Calculated properties

MnCo7 (space group Fm-3m), -1% equibiaxial strain in (110) | DFT-r2SCAN | net moment 1.91 μB per atom
Ga2ScB2N5 (space group R3m) | DFT-PBEsol | hole mass (harmonic mean over directions) 0.699 m_e | median energy of the optical transitions 7.479 eV
MnS2 (space group P6_3mc), -3.6% equibiaxial strain in (0001) | optPBE-vdW | net moment 0.91 μB per atom
Ba2InBi5 (space group I4mm) | DFT-PBEsol | volume 32.3 Å³ per atom
MgGaF5 (space group C2/c), -1.2% biaxial strain in the (100) plane | DFT-PBEsol | hole mass (harmonic mean over directions) 3.546 m_e | energy relative to the unstrained cell 2.472 meV/atom | mean in-plane stress, positive in tension -2.635 GPa
Pd5Pt4 (space group C2/m) | EAM (force field) | shear modulus (Hill average) 64.71 GPa | Young's modulus (Hill average) 179.7 GPa | Poisson's ratio (Hill average) 0.388 | longitudinal speed of sound in a polycrystal 4.634 km/s | transverse speed of sound in a polycrystal 1.982 km/s | elastic Debye temperature 272.2 K
C5FeO5 (space group C2/c), at 2 GPa | r²SCAN+D3(BJ) (remark: doubtful) | hole mass (harmonic mean over directions) 5.436 m_e
HfFeCoIn (space group F-43m) | DFT-PBEsol | energy of formation -0.24 eV per atom
Sn7Pb7Si2 (space group P3m1) | SevenNet-l3i5 (machine-learned potential) (remark: doubtful: it relaxed to a cell whose proportions differ from the given one's by over 8%; without LO-TO splitting) | top optical phonon 289 cm⁻¹
Rb2CaBr4 (space group I4/mmm) | rMS-RPBEl | theoretical smallest direct gap 5.013 eV
BaAg2AlS4 (space group I-42m) | DFT-r2SCAN | density 4.603 g/cm³ | mean distance to the nearest neighbour 2.454 Å | lattice constant a 6.803 Å | lattice constant c 7.923 Å | mean distance from the S site to its 3 nearest neighbours 2.462 Å
La3Mg4Lu (space group P4/mmm), +0.75% equibiaxial strain in (001) | DFT-r2SCAN | density of states within about 0.2 eV of the Fermi level 1.070 states/eV per atom | energy relative to the unstrained cell 0.548 meV/atom | mean in-plane stress, positive in tension 0.313 GPa
Ba3Sc2Cu2O5S2 (space group I4/mmm), -0.5% equibiaxial strain in (110) | DFT-r2SCAN | strain normal to the (110) plane 0.306 %
WSi4C5 (space group P3m1) | DFT-r2SCAN | lattice constant a 3.090 Å | lattice constant c 13.13 Å | density 5.450 g/cm³ | mean distance to the nearest neighbour 1.899 Å
Bi2TeI (space group R-3m), -2.4% equibiaxial strain in (0001) | SevenNet-l3i5+D3(BJ) (machine-learned potential) | volume 35.9 Å³ per atom
HfNbPtS6 (space group P3m1), -4.5% equibiaxial strain in (0001), other strain components zero | r²SCAN+rVV10 | density of states within about 0.2 eV of the Fermi level 0.249 states/eV per atom